Simulation summary

## Zr2AgAl (P4/mmm), Zn substituting for Al, 1 in 8
r2SCAN+SOC results
remark: doubtful: it includes the strain energy of another functional's geometry
substitution energy: 0.53 eV

## V$_{6}$IrAu intermetallic (No. 200)
SOGGA results
V/N: 13.4 Å3/atom

## FrLuSe$_{2}$ (francium lutetium selenide), (11$\bar{2}$0) slab, about 8 Å thick (on the ordered crystal's own axes), with Rb for the outermost Fr
HSE results
ionization potential (IP): 4.88 eV

## MgSc4AgZn2 (R-3m), (11-20) surface, 7.2 Å film
LDA results
calculated energy band gap: 0.00 eV